Calculated properties

Q: What does r²SCAN give for LiAg3O4 [P-43n]?
A: The net moment is 0.0 μB/atom.

Q: What does r²SCAN give for MgB12 [Fm-3m]?
A: The net moment is 0.0 μB/atom.

Task: estimate the HSE06+D3 result for chalcopyrite CuAlS2 [No. 122].
Answer: net moment 0.0 μB/atom

Q: What does r2SCAN+rVV10 give for Mg3Se2S [No. 164]?
A: The net moment is 0.0 μB/atom.